Calculated properties

rock-salt barium monoxide [Fm-3m], (001) plane strained biaxially by +1.2% | r²SCAN | strain energy: 2.647 meV/atom | average in-plane stress (tensile positive): 1.602 GPa
BaCrF6 [R-3] | MS-B86bl (remark: doubtful: it includes the strain energy of another functional's geometry) | formation energy per atom: -2.91 eV per atom
Ti2HfBi [P4/mmm], using the Ti2TaBi cell parameters | r²SCAN | mean density of states in a window of roughly ±0.2 eV centred on EF: 0.972 states/eV per atom | mean Fermi speed: 2.645 10⁵ m/s
AlBN2 [P-4m2], (001) plane strained biaxially by +1% | LDA | cell volume per atom: 8.0 Å^3/atom
Mg3SnSe4 [I-42m] | HISS | calculated min. direct gap: 2.468 eV
Mg3IrGa3Ge2 [P-62m] | MACE-MPA-0 (machine-learned potential) | cell volume per atom: 18.1 Å^3/atom
BaCuGa [P-6m2] | GGA-PBEsol | cell volume per atom: 25.4 Å^3/atom
Ca2AuO2Br [R-3m] | r²SCAN | density: 5.429 g/cm^3 | mean distance to the closest neighbouring atom: 2.278 Å | lattice constant a: 3.797 Å | unit-cell edge length c: 28.59 Å | average distance from the Ca site to its 3 nearest neighbors: 2.259 Å
Zn2SeTe [P3m1] | evGW0@PBEsol | calculated min. direct gap: 1.543 eV; vs lab value: ZnSe0.5Te0.5 (alloy, F-43m): band gap 2.12 eV
MgZnGe2O6 [R3] | WC | calculated energy band gap: 2.85 eV
Pt5Ge [P-1] | PET-OMAD-S (machine-learned potential) | cell volume per atom: 15.0 Å^3/atom
MoRuHg [I4mm] | r²SCAN | lowest zone-center optical phonon frequency (negative if imaginary): 74.07 cm⁻¹
YBiO4 [P2/c] | GGA-PBEsol | average electron effective mass: 0.34 mₑ
Tl2PbGeBr6 [R3] | r²SCAN | lowest zone-center optical phonon frequency (negative if imaginary): 28.31 cm⁻¹ | ε∞ (isotropic average): 4.634 | mean long-wavelength refractive index: 2.153
Cr4In [I4/m] | r²SCAN | mean density of states in a window of roughly ±0.2 eV centred on EF: 0.752 states/eV per atom
ReRh2 [Cmcm], pressure: 2.5 GPa | r²SCAN | mean density of states in a window of roughly ±0.2 eV centred on EF: 0.596 states/eV per atom